Calculated properties

Q: What does r²SCAN give for RaRuO4 (space group No. 62)?
A: The ρ is 6.22 g cm⁻³, the E_hull (compound itself excluded from the hull) is -2 meV per atom and the cohesive energy (E_coh) is 4.96 eV atom⁻¹.